According to r²SCAN, a (201) slab of dialuminum trisulfide (Cc) has an E_surf of 0.52 J m⁻².
At the r²SCAN level, a (101) slab of ZrTi₂Ga₄ (I4/mmm) (slab: large) shows an oxygen adsorption energy calculated with the r²SCAN functional of -1.70 eV.